[scalar-relativistic r²SCAN] nitrogen–bismuth neutral-atom pair in isolation, lowest-lying state found, rV(r)/(Z_1Z_2) in atomic units (remark: not checked against measurements): screening function at r = 0.5 Å = 0.0569, screening function at r = 0.6 Å = 0.0386, screening function at r = 0.7 Å = 0.0265
[r²SCAN] amorphous In-Ga-Zn oxide (In:Ga:Zn = 5:1:3), In atom (with a share of the trapped electrons; neighbours O at 2.10, 2.17, 2.18, 2.41 and 2.41 Å; nearest metal In at 3.04 Å; 2.58 Å from the defect) at an O vacancy holding one H (charge -1; as H on metal; the missing O was bonded to 3 In and 1 Zn; nearest metals In at 1.7 Å, Zn at 2.1 Å, In at 2.5 Å, In at 2.6 Å and In at 3.4 Å) (remark: a learned potential made the glass; it may ionize in a larger cell; metals trap two of the electrons, and in HSE06 such forms are almost never as stable as charge +1): increase in s-electron count within the atomic sphere relative to the same atom without the defect = 0.06
[detailed balance with unit sticking on r²SCAN+rVV10//rev-vdW-DF2] PH3(ads) on NiSi(111) with Ni/Si termination (remark: the same calculation in rev-vdW-DF2 missed its lab check on binding energies): log₁₀ of the desorption rate coefficient in s⁻¹ at 200 °C = 6.7, log₁₀ of the desorption rate coefficient in s⁻¹ at 300 °C = 8.2, log₁₀ of the desorption rate coefficient in s⁻¹ at 400 °C = 9.3
[r²SCAN] diamond cubic Si, N-vacancy complex (v(Si)–N(Si)), N↑ − N↓ equivalent to 1 μB at q = 0 and 0 μB at q = -1 (remark: the spin is unsure; such barriers missed their lab check, and real ones can be far lower): Eb,n (classical, CC diagram, q = 0 before capture) = 0.00 eV, Marcus barrier for electron capture in charge state 0 = 0.00 eV
[r²SCAN+rVV10] a rearranged form of fluorinated monoclinic HfO2(-111), with F, after replacing 1.5 O per nm² by 2 F each, 1.31 nm² cell (remark: a rebuilt layer, which a real surface needn't reach): average Bader charge on added F atoms coordinated to 2 Hf = -0.76 e, mean length of the F-Hf bonds formed by added F with Hf coordination number 2 = 2.124 Å
[scalar-relativistic LDA] palladium–lutetium neutral-atom pair in isolation, pair energy minus the sum of the isolated-atom energies, lowest state found (remark: not checked against measurements): potential energy of interaction with the atoms 0.35 Å apart = 10799.3 eV, potential energy of interaction with the atoms 0.4 Å apart = 7370.0 eV, potential energy of interaction with the atoms 0.45 Å apart = 5120.9 eV, potential energy of interaction with the atoms 0.5 Å apart = 3587.0 eV, potential energy of interaction with the atoms 0.6 Å apart = 1895.2 eV, potential energy of interaction with the atoms 0.7 Å apart = 1071.3 eV
[B3LYP-D4/C-PCM] fourth transition state in the aqueous cleavage of the Ge-N bond of Ge(OH)3-NH2 (a cluster model of the oxidised surface of a nitride of Ge) by OH⁻, 3 further explicit waters, etchant at 1 mol/L, associative path; at this point: Ge-N breaks: Ge–N_LG distance (LG: leaving group) = 2.527 Å, imaginary-mode frequency νi (magnitude) = 115 1/cm
[r²SCAN+rVV10] layer-doped t-HfO2 (P42/nmc, Y cation fraction 6.25%, adjacent cation planes parallel to the polar phase's ac plane filled in succession, charge compensated by vacancies on 1.56% of the O sublattice), Hf30Y2O63 cell at its equilibrium lattice parameters (remark: the tetragonal cell is distorted, and is tetragonal only on average): average Bader charge of Y = 2.26 e, average Bader charge of Hf = 2.73 e, average Bader charge of O = -1.37 e
[DD-PBE0 on HSE06 geometries] Si2N2O (space group Cmc21), Fe on Si's site, charge -2, spin 2, about C1 symmetry, nucleus: Si with 1 O at 1.64 Å and 3 N at 1.64 to 1.75 Å, 3.04 Å from the atom with the most spin: Voronoi atomic spin population ρ = 0.005 electrons
[GGA-PBEsol] θ-CuAl2 (space group I4/mcm), W on Cu's site (remark: not checked against measurements): lowest principal elastic dipole moment (positive sign: defect expands the lattice) = 6.1 eV, intermediate eigenvalue of the elastic dipole tensor (positive for lattice expansion) = 6.9 eV, largest eigenvalue of the defect force-dipole tensor (positive when the defect expands the lattice) = 6.9 eV
[rev-vdW-DF2 with spin-orbit coupling] 4-monolayer-thick MoSe2 film with AbA BcB CaC BcB stacking order, registry given bottom first, anions in caps (remark: not checked against measurements): CBM weight on layer 1 from the bottom = 27 %, CBM weight on layer 2 from the bottom = 39 %, CBM weight on layer 3 from the bottom = 24 %, CBM weight on layer 4 from the bottom = 11 %
[r²SCAN+rVV10//rev-vdW-DF2] hydrogen loss from adsorbed SiH2Br2 (SiH2Br2* → SiHBr2* + H*) on the Si/Ti-terminated C54-TiSi2(131) slab with bulk axes a < b < c (remark: the same calculation in rev-vdW-DF2 missed its lab check; the barrier may be too low, as DFT didn't follow the whole path; it probably has a faster way to split): Ea,app (from the gas-phase reactant) = -1.57 eV
[ωB97M-V without VV10//ωB97X-D3(BJ)] gaseous TaCl4Br, name: bromotetrachlorotantalum (remark: not checked against measurements): static electronic polarizability (αxx + αyy + αzz)/3 = 18.3 Å³
[harmonic transition-state theory on optB88-vdW//rev-vdW-DF2] reaction MoO2Cl2* + H* → MoO2Cl* + HCl* on Mo(321) precovered with 10.8 H per nm², in-plane cell area 1.11 nm² (remark: the same calculation in rev-vdW-DF2 missed its lab check on clean surfaces' barriers; a pose with a barely broken bond is lower; an adsorbed state may be short-lived; it may split as it lands; the layer rearranges into a higher form than its reference, and a lower one may exist; only an estimate, as no saddle converged; may be too fast, as any rise to the separated fragments isn't counted): base-10 logarithm of the per-site forward rate constant in s⁻¹ at 200 °C and unit coverages = -6.7, base-10 logarithm of the per-site forward rate constant in s⁻¹ at 300 °C and unit coverages = -3.0, base-10 logarithm of the per-site forward rate constant in s⁻¹ at 400 °C and unit coverages = -0.4
[LAK on r²SCAN geometries] amorphous ternary oxide containing gallium and zinc in a mole ratio of 5 to 1, O atom (neighbours Ga at 1.85 Å (which has 4 O), Zn at 1.88 Å (4 O), Zn at 1.91 Å (5 O); 5.19 Å from the defect) at an O vacancy holding one H (charge 0; as H on metal; the missing O was bonded to 3 Ga; nearest metals Ga at 1.8 Å, Ga at 1.9 Å, Ga at 2.3 Å, Ga at 2.9 Å and Ga at 3.3 Å) (remark: a learned potential made the glass; this form is never the stable one in HSE06): spin-up minus spin-down s-electron count in the atomic PAW sphere = 0.009 electrons, p-electron spin moment of the atom within its PAW sphere = 0.077 electrons
[r²SCAN+rVV10] t-HfO2:La (P42/nmc) with 12.5% La on the cation sublattice and 3.12% charge-compensating V_O on the O sublattice, σ = 0, single SQS configuration, Hf28La4O62 (remark: the tetragonal cell is distorted, and is tetragonal only on average; nearer to cubic than to tetragonal): average Bader charge of La = 2.15 e, average Bader charge of Hf = 2.73 e, average Bader charge of O = -1.37 e
[B2GP-PLYP-D3(BJ)//ωB97X-D3(BJ)] gas-phase dissociative ionization e⁻ + FeCp(NH2) → Fe(NH2) + Cp⁺ + 2 e⁻ (remark: not checked against measurements; a ground state's spin is unsure): reaction threshold energy from thermochemistry at 0 K = 11.89 eV
[ωB97X-D3(BJ)] gaseous GeCl(NH2)3⁻, doublet, anion of: triaminochlorogermane: zero-point energy = 2.133 eV
[ωB97M-V//ωB97X-D3(BJ)] the gas-phase dissociative ionization e⁻ + Hf(CH2Ph)Cl3 → Hf(CH2Ph)Cl2 + Cl⁺ + 2 e⁻ (remark: not checked against measurements): reaction threshold energy from thermochemistry at 0 K = 18.11 eV
[ωB97M-V//ωB97X-D3(BJ)] gaseous MoCp(NH2), name: amido(cyclopentadienyl)molybdenum: Mo(4d) character of the hole left by vertical ionisation = 83 %, C(2p) character of the hole left by vertical ionisation = 16 %, root-mean-square orbital radius r_rms of the electron removed by vertical ionization = 1.5 Å
[DD-PBE0 on HSE06 geometries] wurtzite AlN (space group P63mc, #186), native N interstitial (N(i)), charge -2, spin 1/2, about Cs symmetry, nucleus: N with 3 Al at 1.77 to 1.92 Å, part of the defect, 2.08 Å from the atom with the most spin (remark: this charge is never the stable one): ¹⁴N Fermi contact hyperfine constant = 35.9 MHz, axial part b of the ¹⁴N hyperfine interaction (A∥ = a_iso + 2b) = 19.4 MHz, e²Qq/h (¹⁴N) = 3.67 MHz, Voronoi atomic spin population ρ = 0.390 electrons
[ωB97M-V without VV10//ωB97X-D3(BJ)] gaseous Si3Cl8, name: octachlorotrisilane: magnitude of the dipole moment = 0.07 D, static electronic polarizability (αxx + αyy + αzz)/3 = 27.2 Å³
[ωB97M-V//ωB97X-D3(BJ)] gaseous CF3COOH, name: trifluoroacetic acid (remark: the ion is at best metastable): C 2p character of the excess-electron orbital in the relaxed anion = 40 %, O 2p character of the excess-electron orbital in the relaxed anion = 36 %, C 2s character of the excess-electron orbital in the relaxed anion = 7 %, F 2p character of the excess-electron orbital in the relaxed anion = 4 %, residual weight of the relaxed anion's extra-electron orbital after projecting out the occupied free-atom shells = 9 %, RMS radius of the excess-electron orbital in the relaxed anion = 1.6 Å
[CCSD(T)//ωB97X-D3(BJ)] ligand-exchange reaction SiH3N(CH3)2(g) + Al(CH3)3(g) → SiH2(CH3)(N(CH3)2)(g) + AlH(CH3)2(g) (remark: not checked against measurements): ΔH‡(298 K) relative to separated reactants on the singlet surface = 53.0 kJ/mol